CoNi5S4 [C2]
functional: GGA-PBEsol
net magnetic moment: 0.00 μB per atom

TmTa3B8 [P6/mmm]
functional: anisotropic Eliashberg theory in r²SCAN
superconducting temperature by anisotropic Eliashberg theory in r2SCAN: 1.0 K

HfSc2NaO2N2 [R-3m]
functional: r²SCAN+rVV10
net magnetic moment: 0.00 μB per atom

Pt3NiP8 [R-3]
functional: r²SCAN
bulk modulus: 178 GPa